crystal & symmetry & method & result \\
\hline
Br2 Tl1 & Pnna & phonons at Γ and the response to a field (r2SCAN+rVV10) & AMSET input static dielectric constant ε0 11.0; ħω_po 10 meV \\
MgVO3 & Cmcm & DFT (r2SCAN) & compression modulus 120 GPa \\
Au1 Ba1 Sn1 (011) surface & Imm2 & DFT (r2SCAN) & surface energy γ 0.5 J m⁻² \\
Al4 Ni1 Ru3 & Pmmm & DFT (r2SCAN) & average volume per atom 13 Å^3/atom \\